At the r2SCAN+rVV10 level, a free-standing (101) slab of tetragonal (P42/nmc) ZrO2 with 5 cation layers (hkl for a 3.6 × 3.6 × 5.2 Å cell, 4 O_ads (peroxo) per 45 Å² cell per side) (remark: not checked against measurements) shows a mid-film cation–anion polar displacement (in-plane magnitude) of 0.026 Å and a mid-film cation–anion polar displacement (out-of-plane magnitude) of 0.001 Å.

According to r2SCAN+rVV10, a free-standing (011) film of 5 cation layers cut from antipolar orthorhombic (Pbca) Hf0.5Zr0.5O2 (indexed on a 10.0 × 5.2 × 5.1 Å cell, Hf and Zr in alternate planes, bare) (remark: not checked against measurements; it may have no barrier to the lower form; only metastable) has a mid-film cation–anion polar displacement (in-plane magnitude) of 0.027 Å and a mid-film cation–anion polar displacement (out-of-plane magnitude) of 0.016 Å.